Computed values

Task: estimate the r2SCAN meta-GGA result for monoclinic VMn2O4 (space group C2/m).
Answer: energy of formation -2.19 eV/atom

Q: What does r2SCAN meta-GGA give for tetragonal CrU4Si3 (space group I4/mcm)?
A: The energy of formation is -0.32 eV/atom.

Q: What does r2SCAN meta-GGA give for monoclinic CoK2S3 (space group C2/m)?
A: The energy of formation is -0.86 eV/atom.

Q: What does r2SCAN meta-GGA give for orthorhombic Zn3Ir4Sc (space group Cmmm)?
A: The energy of formation is -0.45 eV/atom.

Task: estimate the r2SCAN meta-GGA result for trigonal Eu2O2Se (space group P-3m1).
Answer: energy of formation -2.78 eV/atom

Task: estimate the r2SCAN meta-GGA result for Cu2VO4 (space group I41/amd).
Answer: energy of formation -1.60 eV/atom

Task: estimate the r²SCAN+rVV10 result for tetragonal CuCaO2 (space group P4/mmm).
Answer: energy of formation -2.06 eV/atom

Q: What does r²SCAN+U give for orthorhombic VYb2O4 (space group Pbca)?
A: The energy of formation is -3.21 eV/atom.

Q: What does r2SCAN meta-GGA give for tetragonal silver hexafluorotantalate (space group P4_2/mcm)?
A: The energy of formation is -2.97 eV/atom.

Task: estimate the r²SCAN+rVV10 result for rhombohedral Sc2CF2 (space group R-3m).
Answer: energy of formation -2.72 eV/atom

Q: What does r2SCAN meta-GGA give for cubic SnPtScK (space group F-43m)?
A: The energy of formation is -0.35 eV/atom.

Q: What does DFT (PBE) give for hexagonal Ag6TlSe3 (space group P6_3/m)?
A: The energy of formation is -0.12 eV/atom.

Task: estimate the r²SCAN+rVV10 result for monoclinic Ti2NaRbO5 (space group Cm).
Answer: energy of formation -2.89 eV/atom

Task: estimate the r²SCAN+rVV10 result for Cs2KAu3Sb2 (space group R-3m).
Answer: energy of formation -0.49 eV/atom

Q: What does r2SCAN meta-GGA give for orthorhombic Fe2Lu3Si3 (space group Cmcm)?
A: The energy of formation is -0.65 eV/atom.

Q: What does r2SCAN meta-GGA give for Tl2CuO4 (space group Cmce)?
A: The energy of formation is -0.68 eV/atom.

Q: What does r²SCANh give for orthorhombic InRbH2 (space group Cmcm)?
A: The energy of formation is -0.25 eV/atom.

Task: estimate the r2SCAN meta-GGA result for monoclinic Sn2NiKO6 (space group C2/m).
Answer: energy of formation -1.63 eV/atom

Q: What does r2SCAN meta-GGA give for orthorhombic GaZnCuS3 (space group C222_1)?
A: The energy of formation is -0.80 eV/atom.

Q: What does r²SCAN+rVV10 give for monoclinic Tl2GeTe3 (space group P2_1/c)?
A: The energy of formation is -0.25 eV/atom.

Q: What does r²SCAN+rVV10 give for tetragonal TaAgNa2Se4 (space group P-42m)?
A: The energy of formation is -0.85 eV/atom.

Q: What does r2SCAN meta-GGA give for hexagonal potassium chromite (space group P6_3/mmc)?
A: The energy of formation is -2.15 eV/atom.

Q: What does r2SCAN meta-GGA give for Pd2CuSi (space group Cmcm)?
A: The energy of formation is -0.43 eV/atom.

Q: What does r²SCAN+U give for triclinic Fe2LiO3 (space group P-1)?
A: The energy of formation is -1.76 eV/atom.